Compound  Space group  System  Functional  Mean outward displacement of first-shell atoms from the defect site [angstrom]  Largest displacement magnitude among host-lattice atoms [angstrom]
Sn4AgIr3Sr2  P-4m2  neutral antisite silver on the tin sublattice (site 1 of 3), cell size N_atoms = 30  r2SCAN  0.063  0.078
Al7Cu2NiPt2  Cm  neutral antisite aluminum on the copper sublattice (next to 5 Al and 3 Ni), cell size N_atoms = 36  r2SCAN  0.078  0.216
Sn4S3Se4Te  R3m  neutral antisite tellurium on the tin sublattice (next to 3 S and 3 Se), cell size N_atoms = 24  r2SCAN  0.092  0.102
Sn12ScLa3  P4/mmm  neutral missing tin atom (site 5 of 5), cell size N_atoms = 32  r2SCAN  -0.044  0.233
Ta2Zr3HfN6  Cm  neutral antisite hafnium on the tantalum sublattice (site 1 of 2), cell size N_atoms = 36  r2SCAN  0.040  0.046
Sn2In2CuAgS8  Imm2  neutral antisite tin on the sulfur sublattice (next to 1 Cu, 1 In and 2 Sn), cell size N_atoms = 28  PBEsol  0.236  0.735
Ga2HgSe2Te2  C2  neutral missing selenium atom, cell size N_atoms = 35  HSE06  -0.128  0.696
YPtSi2  P21/m  neutral Si vacancy (4-fold site), 32-atom cell  r2SCAN  0.023  0.061
Zn4S2SeTe  P3m1  neutral missing tellurium atom (site 1 of 2), cell size N_atoms = 48  r2SCAN  -0.374  0.667
Zr3TiMo2N6  P-1  neutral Mo-on-Zr antisite (site 2 of 2), 36-atom cell  r2SCAN  -0.025  0.187
MoNbS2Se2  P-1  neutral antisite molybdenum on the selenium sublattice (next to 2 Mo and 1 Nb), cell size N_atoms = 24  r²SCAN+rVV10  -0.123  0.190
VTi2O5  C2/c  neutral missing oxygen atom (next to 3 Ti and 1 V), cell size N_atoms = 32  r2SCAN  0.001  0.124
Hf2SSe3  P3m1  neutral missing selenium atom (site 2 of 3), cell size N_atoms = 24  r²SCAN+D3(BJ)  0.056  0.056
Ta4Ti3SiC4  P3m1  neutral antisite tantalum on the titanium sublattice (site 3 of 3), cell size N_atoms = 48  r2SCAN  0.015  0.020
In3AlPSb3  Pmm2  neutral Sb-on-In antisite (site 3 of 3), 32-atom cell  r2SCAN  0.128  0.136
SnAl2Ag9  P4/mmm  neutral missing silver atom (site 1 of 4), cell size N_atoms = 24  r2SCAN  -0.025  0.041